{"formula": "(11-20) YNiCuZn surface", "sg": "R3m", "case": "6.2 Å thick film", "xc": "r²SCAN", "electron work function [eV]": 3.96}
{"formula": "Ta3Ga2N", "sg": "P4132", "case": "(001) surface, 7.0 Å film", "xc": "r²SCAN", "electron work function [eV]": 3.96}
{"formula": "CoPt3Ni2", "sg": "C2/m", "case": "(100) surface, 12.9 Å film", "xc": "HSE", "remark": "doubtful", "electron work function [eV]": 4.76}
{"formula": "Ti4GeC2Bi", "sg": "P-6m2", "case": "(11-20) surface, 4.7 Å film", "xc": "vdW-DF2", "electron work function [eV]": 4.22}